Calculated properties

scalar-relativistic LDA predicts that the O + Sr system (two neutral atoms in free space) (lowest-lying state found, measured from the free-atom dissociation limit) (remark: not checked against measurements) has an E_int at R = 1.6 Å of -4.269 eV.
scalar-relativistic r²SCAN predicts that an isolated pair of neutral Cu and Cs atoms (lowest electronic state found, relative to the separate atoms) (remark: not checked against measurements) has an E_int at R = 0.3 Å of 9554.9 eV, an E_int at R = 0.35 Å of 6426.4 eV, an E_int at R = 0.45 Å of 3183.9 eV, an E_int at R = 0.5 Å of 2275.9 eV, an E_int at R = 0.6 Å of 1252.9 eV and an E_int at R = 0.7 Å of 737.9 eV.
scalar-relativistic LDA predicts that the Fe + Sn system (two neutral atoms in free space) (lowest-lying state found, measured from the free-atom dissociation limit) (remark: not checked against measurements) has an E_int at R = 2.2 Å of -3.115 eV.
scalar-relativistic r²SCAN predicts that an isolated pair of neutral Be and V atoms (lowest electronic state found, relative to the separate atoms) (remark: not checked against measurements; r2SCAN's free V atom has a configuration that isn't the lowest in CCSD(T)) has an E_int at R = 2 Å of -0.683 eV.
scalar-relativistic ωB97M-V gives an isolated pair of neutral Kr and Hg atoms (lowest electronic state found, relative to the separate atoms) (remark: not checked against measurements) an E_int at R = 0.35 Å of 9832.1 eV, an E_int at R = 0.4 Å of 6790.3 eV, an E_int at R = 0.45 Å of 4787.5 eV, an E_int at R = 0.5 Å of 3406.4 eV, an E_int at R = 0.6 Å of 1831.6 eV and an E_int at R = 0.7 Å of 1068.5 eV.
scalar-relativistic LDA predicts that the Mn + Tl system (two neutral atoms in free space) (lowest-lying state found, measured from the free-atom dissociation limit) (remark: not checked against measurements; lacks spin-orbit coupling, which matters here) has an E_int at R = 1 Å of 177.8 eV, an E_int at R = 1.1 Å of 116.4 eV, an E_int at R = 1.2 Å of 77.17 eV, an E_int at R = 1.3 Å of 51.38 eV, an E_int at R = 1.4 Å of 33.73 eV and an E_int at R = 1.5 Å of 21.84 eV.
scalar-relativistic r²SCAN gives the Mg + Nb system (two neutral atoms in free space) (lowest-lying state found, measured from the free-atom dissociation limit) (remark: not checked against measurements) an E_int at R = 0.2 Å of 9233.8 eV, an E_int at R = 0.25 Å of 5704.4 eV, an E_int at R = 0.3 Å of 3714.3 eV, an E_int at R = 0.35 Å of 2546.2 eV, an E_int at R = 0.4 Å of 1825.1 eV and an E_int at R = 0.45 Å of 1346.7 eV.
scalar-relativistic LDA predicts that the K + Ga system (two neutral atoms in free space) (lowest-lying state found, measured from the free-atom dissociation limit) (remark: not checked against measurements) has an E_int at R = 1.8 Å of 4.423 eV, an E_int at R = 2 Å of 2.011 eV, an E_int at R = 2.2 Å of 0.735 eV, an E_int at R = 2.4 Å of 0.084 eV, an E_int at R = 2.6 Å of -0.314 eV and an E_int at R = 2.8 Å of -0.618 eV.
scalar-relativistic ωB97M-V predicts that an isolated pair of neutral K and Ta atoms (lowest electronic state found, relative to the separate atoms) (remark: not checked against measurements) has an E_int at R = 0.3 Å of 7988.0 eV, an E_int at R = 0.35 Å of 5330.8 eV, an E_int at R = 0.4 Å of 3670.4 eV, an E_int at R = 0.45 Å of 2570.6 eV, an E_int at R = 0.5 Å of 1839.3 eV and an E_int at R = 0.6 Å of 1012.4 eV.
scalar-relativistic r²SCAN gives the Ca + Co system (two neutral atoms in free space) (lowest-lying state found, measured from the free-atom dissociation limit) (remark: not checked against measurements) an E_int at R = 0.2 Å of 10129.4 eV, an E_int at R = 0.25 Å of 6267.5 eV, an E_int at R = 0.3 Å of 4023.1 eV, an E_int at R = 0.35 Å of 2694.7 eV, an E_int at R = 0.4 Å of 1885.9 eV and an E_int at R = 0.45 Å of 1372.8 eV.
scalar-relativistic r²SCAN predicts that the La + Os system (two neutral atoms in free space) (lowest-lying state found, measured from the free-atom dissociation limit) (remark: not checked against measurements) has an E_int at R = 0.4 Å of 8947.7 eV, an E_int at R = 0.45 Å of 6221.4 eV, an E_int at R = 0.5 Å of 4476.3 eV, an E_int at R = 0.6 Å of 2461.3 eV, an E_int at R = 0.7 Å of 1406.2 eV and an E_int at R = 0.8 Å of 834.8 eV.
scalar-relativistic Hartree-Fock predicts that the Br + Au system (two neutral atoms in free space) (lowest-lying state found, measured from the free-atom dissociation limit) (remark: not checked against measurements) has an E_int at R = 0.8 Å of 604.8 eV, an E_int at R = 0.9 Å of 371.8 eV, an E_int at R = 1 Å of 229.8 eV, an E_int at R = 1.1 Å of 143.6 eV, an E_int at R = 1.2 Å of 90.76 eV and an E_int at R = 1.3 Å of 57.79 eV.
scalar-relativistic Hartree-Fock gives the Ca + I system (two neutral atoms in free space) (lowest-lying state found, measured from the free-atom dissociation limit) (remark: not checked against measurements) an E_int at R = 2 Å of 4.790 eV, an E_int at R = 2.2 Å of 0.721 eV and an E_int at R = 2.4 Å of -1.386 eV.
scalar-relativistic PBE0 predicts that the Cl + La system (two neutral atoms in free space) (lowest-lying state found, measured from the free-atom dissociation limit) (remark: not checked against measurements) has an E_int at R = 0.6 Å of 942.9 eV, an E_int at R = 0.7 Å of 567.8 eV, an E_int at R = 0.8 Å of 367.7 eV, an E_int at R = 0.9 Å of 246.2 eV, an E_int at R = 1 Å of 167.9 eV and an E_int at R = 1.1 Å of 114.2 eV.
scalar-relativistic r²SCAN gives the Co + Te system (two neutral atoms in free space) (lowest-lying state found, measured from the free-atom dissociation limit) (remark: not checked against measurements; r2SCAN's free Co atom has a configuration that isn't the lowest in CCSD(T)) an E_int at R = 1 Å of 158.6 eV, an E_int at R = 1.1 Å of 98.45 eV, an E_int at R = 1.2 Å of 62.10 eV, an E_int at R = 1.3 Å of 39.23 eV, an E_int at R = 1.4 Å of 24.61 eV and an E_int at R = 1.5 Å of 14.40 eV.
scalar-relativistic r²SCAN predicts that an isolated pair of neutral S and Mo atoms (lowest electronic state found, relative to the separate atoms) (remark: not checked against measurements) has an E_int at R = 0.2 Å of 12034.3 eV, an E_int at R = 0.25 Å of 7366.3 eV, an E_int at R = 0.3 Å of 4835.2 eV, an E_int at R = 0.35 Å of 3366.9 eV, an E_int at R = 0.4 Å of 2398.5 eV and an E_int at R = 0.45 Å of 1708.1 eV.
scalar-relativistic PBE0 gives the Be + Sr system (two neutral atoms in free space) (lowest-lying state found, measured from the free-atom dissociation limit) (remark: not checked against measurements) an E_int at R = 2.4 Å of 0.810 eV, an E_int at R = 2.6 Å of 0.440 eV, an E_int at R = 2.8 Å of 0.145 eV and an E_int at R = 3 Å of -0.075 eV.
scalar-relativistic Hartree-Fock gives the Ag + Au system (two neutral atoms in free space) (lowest-lying state found, measured from the free-atom dissociation limit) (remark: not checked against measurements) an E_int at R = 1.5 Å of 37.35 eV, an E_int at R = 1.6 Å of 24.37 eV, an E_int at R = 1.8 Å of 9.657 eV, an E_int at R = 2 Å of 3.220 eV, an E_int at R = 2.2 Å of 0.521 eV and an E_int at R = 2.4 Å of -0.501 eV.
scalar-relativistic PBE0 gives the Mn + Rh system (two neutral atoms in free space) (lowest-lying state found, measured from the free-atom dissociation limit) (remark: not checked against measurements) an E_int at R = 0.6 Å of 996.0 eV, an E_int at R = 0.7 Å of 539.1 eV, an E_int at R = 0.8 Å of 304.0 eV, an E_int at R = 0.9 Å of 178.2 eV, an E_int at R = 1 Å of 106.8 eV and an E_int at R = 1.1 Å of 63.88 eV.
scalar-relativistic MP2 gives an isolated pair of neutral Al and Xe atoms (lowest electronic state found, relative to the separate atoms) (remark: not checked against measurements) an E_int at R = 0.4 Å of 2443.1 eV, an E_int at R = 0.45 Å of 1774.2 eV, an E_int at R = 0.8 Å of 304.7 eV, an E_int at R = 0.9 Å of 197.7 eV, an E_int at R = 1 Å of 134.1 eV and an E_int at R = 1.1 Å of 94.34 eV.
scalar-relativistic PBE0 predicts that the Ti + Te system (two neutral atoms in free space) (lowest-lying state found, measured from the free-atom dissociation limit) (remark: not checked against measurements) has an E_int at R = 0.6 Å of 1059.6 eV, an E_int at R = 0.7 Å of 620.1 eV, an E_int at R = 0.8 Å of 389.0 eV, an E_int at R = 0.9 Å of 256.8 eV, an E_int at R = 1 Å of 173.2 eV and an E_int at R = 1.1 Å of 116.7 eV.
scalar-relativistic Hartree-Fock predicts that the Sc + Br system (two neutral atoms in free space) (lowest-lying state found, measured from the free-atom dissociation limit) (remark: not checked against measurements) has an E_int at R = 0.6 Å of 736.2 eV, an E_int at R = 0.7 Å of 457.6 eV, an E_int at R = 0.8 Å of 299.0 eV, an E_int at R = 0.9 Å of 197.6 eV, an E_int at R = 1 Å of 129.5 eV and an E_int at R = 1.1 Å of 86.55 eV.
scalar-relativistic CCSD(T) gives an isolated pair of neutral O and Cs atoms (lowest electronic state found, relative to the separate atoms) (remark: not checked against measurements) an E_int at R = 1.8 Å of -1.496 eV and an E_int at R = 2 Å of -2.583 eV.
scalar-relativistic MP2 gives an isolated pair of neutral Ne and S atoms (lowest electronic state found, relative to the separate atoms) (remark: not checked against measurements) an E_int at R = 0.35 Å of 1056.0 eV, an E_int at R = 0.4 Å of 768.2 eV, an E_int at R = 0.45 Å of 581.8 eV, an E_int at R = 0.5 Å of 454.0 eV, an E_int at R = 0.6 Å of 264.3 eV and an E_int at R = 0.7 Å of 150.0 eV.